Computed values

Crystal  Space group  Method  Remark  YScIn2N4–YScGa2N4 mixing energy (P2/m endmembers as reference) [meV/atom]
YScInGaN4  P2/m  WC  doubtful: it includes the strain energy of another functional's geometry  53.27